## Ta4N3 (space group No. 139), Os diffusing interstitially, NaCl-derived structure with ordered structural vacancies
r2SCAN results
Bader charge on Os in the most stable configuration: -1.51 e
magnetic moment of Os in the lowest-energy state: 0 μB
ground-state relaxation volume: 18.7 Å^3
closest Os-Ta contact in the lowest-energy structure: 2.32 Å